DFT results

When the initial uptake of HfI4 after the inhibitor 3-hexyne (100 Pa; a layer with a one-molecule gap in each cell wherever it stays) on bare W(110) versus amorphous SiO2 with 4.1 OH per nm² (precursor at 10 Pa) is calculated with transition-state theory on rev-vdW-DF2//r2SCAN+rVV10 (no better than guessing on published processes) (remark: this method missed its lab check on sticking probabilities; first steps on ideal surfaces, not a film's selectivity; one patch of a glass that a learned potential made; the limits are for a further step that takes 1 s or no time; the reference surface relaxed to a lower form; the slab has a lower form; this approach missed its lab check on selectivity; uptake on W(110) may be too high), the lower bound on log10 of the ratio of uptake rates, W(110) to SiO2, at 350 °C is -1.3 and the upper bound of log_10(r_W(110)/r_SiO2), r = uptake rate, at 350 °C is 0.2.